{"compound": "titanium cobalt germanide Ti₄Co₇Ge₆", "space_group": "Im3̄m, No. 229", "system": "W atom occupying a Ti lattice site, substituted fraction x = 1/8", "method": "N12", "remark": "doubtful: it includes the strain energy of another functional's geometry", "energy of substitution [eV]": 2.7}
{"compound": "TaMn2Ga", "space_group": "P4/mmm", "system": "Ti substituting for Ta, 1 in 8", "method": "GAM", "remark": "doubtful: it includes the strain energy of another functional's geometry", "energy of substitution [eV]": -0.7}